1. GeCO4 (C2), lattice fixed to that of SiCO4: PBE computed band gap E_g 2.63 eV
2. Sc2InGaO6 (Cm), +1.5% uniaxial strain along [010]: r²SCAN electron effective mass m* 0.46 m₀
3. beta-tin monosulfide (Cmcm), -1.5% equibiaxial strain in (100): LDA computed band gap E_g 0.00 eV [expt.: unstrained SnS (orthorhombic, Pnma): band gap 1.1 eV (approximate)]
4. PbSrHf2O6 (Amm2): SevenNet-l3i5 (machine-learned potential) (remark: without LO-TO splitting) top zone-centre optical mode 727 1/cm
5. LiAg3Cl4 (C2/m): PBE crystallographic density D_x 4.671 g/cm³, average distance from each atom to its closest neighbor 2.703 Å, unit-cell parameter a 12.96 Å, b lattice parameter 3.871 Å, unit cell dimension c 6.800 Å, conventional unit-cell parameter β 100.1 °
6. TiSiC2 (P3m1): PBEsol formation energy from the elements -0.11 eV/atom
7. MoNiSi (F-43m): PBE average DOS within approximately ±0.2 eV of the Fermi level 0.912 states/eV per atom, mean Fermi speed 1.978 10⁵ m/s, spin polarization ratio near the Fermi energy 25.20 %, Hill shear modulus 42.56 GPa, modulus of elasticity (Hill average) 118.3 GPa, C11 228.4 GPa
8. NaAuBr2 (R-3m), external pressure of 0.5 GPa: r²SCAN atomic volume 24.8 Å3/atom